{"compound": "Ag2SiS3", "space_group": "P21/c", "method": "the study of doping limits (r2SCAN+rVV10, against HSE06's band edges)", "n-type doping limit (E_CBM − EF) [eV]": 1.039, "p-type Fermi-level pinning energy above the valence-band maximum [eV]": 0.34}
{"compound": "SrTa4O11", "space_group": "P6_322, No. 182", "method": "the study of doping limits (r2SCAN, against HSE06's band edges)", "n-type doping limit (E_CBM − EF) [eV]": 0.11, "p-type Fermi-level pinning energy above the valence-band maximum [eV]": 1.88}
{"compound": "Cs2LiPSe4", "space_group": "Fddd, No. 70", "method": "the study of doping limits (r2SCAN, against HSE06's band edges)", "n-type doping limit (E_CBM − EF) [eV]": 0.555}
{"compound": "orthorhombic CdP2", "method": "the study of doping limits (r2SCAN, against HSE06's band edges)", "n-type doping limit (E_CBM − EF) [eV]": -0.05, "p-type Fermi-level pinning energy above the valence-band maximum [eV]": -0.36}
{"compound": "ordered Hg0.5Zn0.5S", "space_group": "R3m, No. 160", "method": "the study of doping limits (r2SCAN+rVV10, against HSE06's band edges)", "n-type doping limit (E_CBM − EF) [eV]": -0.07, "p-type Fermi-level pinning energy above the valence-band maximum [eV]": -0.15, "higher of the two doping limits, each measured into the gap from its band edge [eV]": -0.07}
{"compound": "LaBi3S6", "space_group": "P21/m", "method": "the study of doping limits (r2SCAN, against HSE06's band edges)", "n-type doping limit (E_CBM − EF) [eV]": 0.33}
{"compound": "Ag5BiO4", "space_group": "P21/c", "method": "the study of doping limits (r2SCAN, against HSE06's band edges)", "n-type doping limit (E_CBM − EF) [eV]": 0.92, "p-type Fermi-level pinning energy above the valence-band maximum [eV]": 0.39}
{"compound": "RbZnScSe3", "space_group": "Cmcm, No. 63", "method": "the study of doping limits (r2SCAN, against HSE06's band edges)", "n-type doping limit (E_CBM − EF) [eV]": 0.41, "p-type Fermi-level pinning energy above the valence-band maximum [eV]": -0.29, "higher of the two doping limits, each measured into the gap from its band edge [eV]": 0.41}
{"compound": "Cu2MgSnSe4", "space_group": "I-4, No. 82", "method": "the study of doping limits (r2SCAN, against HSE06's band edges)", "n-type doping limit (E_CBM − EF) [eV]": 0.25, "p-type Fermi-level pinning energy above the valence-band maximum [eV]": 0.25}
{"compound": "Zn2P2Se6", "space_group": "C2/m, No. 12", "method": "the study of doping limits (r2SCAN+rVV10, against HSE06's band edges)", "n-type doping limit (E_CBM − EF) [eV]": 1.14, "p-type Fermi-level pinning energy above the valence-band maximum [eV]": 0.03}
{"compound": "Ba2Ca2Bi3", "space_group": "C2/m, No. 12", "method": "the study of doping limits (r2SCAN+rVV10, against HSE06's band edges)", "n-type doping limit (E_CBM − EF) [eV]": -0.43, "p-type Fermi-level pinning energy above the valence-band maximum [eV]": 0.27, "higher of the two doping limits, each measured into the gap from its band edge [eV]": 0.27}
{"compound": "BaLa2ZnS5", "space_group": "I4/mcm, No. 140", "method": "the study of doping limits (r2SCAN+rVV10, against HSE06's band edges)", "n-type doping limit (E_CBM − EF) [eV]": -0.10, "p-type Fermi-level pinning energy above the valence-band maximum [eV]": 0.31, "higher of the two doping limits, each measured into the gap from its band edge [eV]": 0.31}